Computed values

Ag5 Al2 Zn1 (Pbam, No. 55) by DFT-r2SCAN => width of hyperbolic range 0.00 eV, mean interband ε2 from 800 to 2500 nm 21
Cu3 Sn1 (P6$_{3}$/mmc, No. 194) by DFT-r2SCAN => field gradient Vzz (Cu) -0.79 ×10²¹ V/m², field gradient's asymmetry (Cu) 0.57, quadrupole coupling size (Cu) 4.18 MHz, highest NQR line (Cu) 2.20 MHz, field gradient Vzz (Sn) -1.45 ×10²¹ V/m², field gradient's asymmetry (Sn) 0.00
Cu1 Ga3 Mg2 (Pmm2, No. 25) by DFT-r2SCAN => shear modulus 19.3 GPa, Young's modulus 52.6 GPa, Poisson ratio 0.36, density 5.19 g/cm³, hydrostatic bulk modulus 57.5 GPa, universal anisotropy index 5.4
LaYBiO2 (I4mm) by DFT-r2SCAN => unscreened plasma energy of free electrons 4.44 eV, least unscreened plasma energy over polarisations 0.22 eV, lowest plasmon 2.11 eV, width of clear window above plasmon 0.31 eV, sunlight absorbed by an opaque piece 50 %, daylight through a 10 nm film 90 %
Ag1 Au4 Pd1 (P$\bar{1}$, No. 2) by DFT-r2SCAN => plasma frequency 6.76 eV, rms Fermi velocity 10.1 ×10⁵ m/s, resistivity times mean free path 11.2 ×10⁻¹⁶ Ω m², lowest plasma frequency 6.66 eV, highest plasma frequency 6.83 eV, resistivity times mean free path along best axis 10.9 ×10⁻¹⁶ Ω m²
Co3 O16 P4 Sb1 (Pm, No. 6) by r2SCAN+U => formation energy -1.99 eV per atom
Ca1 O6 Te1 Ti1 (P312, No. 149) by DFT-r2SCAN => electron density of states mass 1.1 m_e, effective density of conduction states at 300 K 2.8e+19 per cm³, distance to the next conduction band 1.01 eV, hole mass 6.5 m_e, hole density of states mass 13 m_e, effective density of valence states at 300 K 1.1e+21 per cm³
Bi12TiO20 (I23) by GW (G₀W₀@r2SCAN) => calculated band gap 3.72 eV; vs measured: optical gap 2.9 eV (sillenite, approximate absorption edge)
Ge6 La1 Ru4 (I$\bar{4}$2m, No. 121) by DFT-r2SCAN => nearest neighbours (Ru–Ge) 2.39 Å, nearest neighbours (La–Ru) 3.16 Å
Cs2Cu3MnF12 (R-3m) by r2SCAN+U => nearest neighbours (Mn–F) 1.82 Å, nearest neighbours (Cu–F) 1.91 Å, nearest neighbours (Cs–F) 3.06 Å
Nb2Ru3In2 (R-3m) by DFT-r2SCAN => permittivity at 633 nm (ε1) 14, permittivity at 633 nm (ε2) 21
Ca3PdPt8 (R-3m) by DFT-r2SCAN => states at Fermi level with spin-orbit coupling 0.62 per eV per atom
Cr1 Ir2 V1 (P4/mmm, No. 123) by DFT-r2SCAN => nearest neighbours (Cr–Ir) 2.65 Å, nearest neighbours (V–Ir) 2.65 Å
Hf3 Mg1 Ru2 (P4/mmm, No. 123) by DFT-r2SCAN => electrons outside the atoms per formula unit 0.60
Ca2InGaO5 (Cmc21) by DFT-r2SCAN => quadrupole coupling size (Ga) 19.5 MHz, highest NQR line (Ga) 10.6 MHz
CaEu2Cu2O6 (C2/c) by r2SCAN+U => field gradient Vzz (Ca) 4.30 ×10²¹ V/m², field gradient's asymmetry (Ca) 0.63, quadrupole coupling size (Ca) 4.24 MHz, highest NQR line (Ca) 0.871 MHz, field gradient Vzz (Cu) -9.36 ×10²¹ V/m², field gradient's asymmetry (Cu) 0.26
F5 Pu1 Sr1 (C2/c, No. 15) by DFT-HSE06 => calculated least direct gap 3.42 eV
Hf(HPO3)2 (P-3) by r2SCAN+rVV10 => electron mass (in the ab plane) 0.76 m_e, electron mass (along c) 2.6 m_e
Br4 Cs1 (P2$_{1}$/c, No. 14) by r2SCAN+rVV10 => field gradient Vzz (Cs) -1.93 ×10²¹ V/m², field gradient's asymmetry (Cs) 0.88, quadrupole coupling size (Cs) 0.160 MHz, highest NQR line (Cs) 0.031 MHz
CaHg3 (P63/mmc) by DFT-r2SCAN => states at the Fermi level per eV per atom of its element (Ca 3d) 0.53, states at the Fermi level per eV per atom of its element (Hg 5d) 0.010
BaTiV2O8 (P-3m1) by DFT-r2SCAN => bulk modulus 77 GPa
C$_{7}$H$_{14}$Cl$_{2}$O$_{3}$ (Pmn2$_{1}$, No. 31) by r2SCAN+rVV10 => electron mass (along c) 2.4 m_e, electron mass (along a) 7.3 m_e
K1 O6 U2 (F$\bar{4}$3m, No. 216) by r2SCAN+U shifted to the HSE06 gap => onset of direct absorption at 10 per μm 4.48 eV, direct absorption at 589 nm 0.00 per μm, efficiency of an ideal solar cell 0.5 μm thick by direct absorption 0.3 %
Ag1 Pt1 Sc4 (F$\bar{4}$3m, No. 216) by DFT-r2SCAN => elastic constant (C11) 133 GPa, elastic constant (C12) 61.4 GPa, elastic constant (C44) 24.3 GPa
Cu2 Se2 Sn1 Te2 Zn1 (C2, No. 5) by r2SCAN+rVV10 => mean Bader basin volume (Cu) 16.0 Å³, mean Bader basin volume (Zn) 15.9 Å³, mean Bader basin volume (Sn) 23.9 Å³, mean Bader basin volume (Te) 36.1 Å³, mean Bader basin volume (Se) 29.5 Å³
Al3 Mo1 V12 (Pmmm, No. 47) by DFT-r2SCAN => states at the Fermi level per eV per atom of its element (V 3d) 1.34, states at the Fermi level per eV per atom of its element (Mo 4d) 0.30, states at the Fermi level per eV per atom of its element (Al 3p) 0.22
B1 Cl2 H4 K1 Zn1 (P2$_{1}$/m, No. 11) by DFT-r2SCAN => electron effective mass 0.65 electron masses
Li1 Na1 S2 Zn1 (P3m1, No. 156) by r2SCAN shifted to the HSE06 gap => onset of direct absorption at 1 per μm 3.14 eV, calculated onset above band gap 0.08 eV, onset of direct absorption at 10 per μm 4.43 eV, direct absorption at 589 nm 0.00 per μm, efficiency of an ideal solar cell 0.5 μm thick by direct absorption 3.0 %
Nb2Co2Pt (P4/mbm) by DFT-r2SCAN => states at the Fermi level per eV per atom of its element (Nb 4d) 0.41, states at the Fermi level per eV per atom of its element (Co 3d) 0.43, states at the Fermi level per eV per atom of its element (Pt 5d) 0.21
Cl4 Na1 Nb1 O1 (C2, No. 5) by r2SCAN+rVV10 => quadrupole coupling size (Nb) 122 MHz, highest NQR line (Nb) 20.2 MHz, field gradient Vzz (O) -1.88 ×10²¹ V/m², field gradient's asymmetry (O) 0.52, quadrupole coupling size (O) 1.16 MHz, highest NQR line (O) 0.332 MHz
Ga4 La2 Pt1 Rh3 (P$\bar{4}$m2, No. 115) by DFT-r2SCAN => states at the Fermi level 0.50 per eV per atom
As2 Li2 Th1 (P$\bar{3}$m1, No. 164) by r2SCAN shifted to the HSE06 gap => refractive index at long wavelengths 3.16, electronic permittivity 9.96, refractive index at 589 nm 4.24, birefringence at long wavelengths 0.346, birefringence at 589 nm 0.725, onset of direct absorption at 1 per μm 1.84 eV